Zr$_{2}$MoIn (space group P4/mmm) was studied in DFT (r2SCAN), where its perceptual lightness L* equals 77, its CIELAB red-green coordinate a* equals 2, its colour coordinate b* equals -6 and its CIELAB chroma C* equals 7.

Mg$_{6}$PtIn (space group R$\bar{3}$m) was studied in DFT (r2SCAN), where its perceptual lightness L* equals 89, its CIELAB red-green coordinate a* equals 0.00, its colour coordinate b* equals 2 and its CIELAB chroma C* equals 2.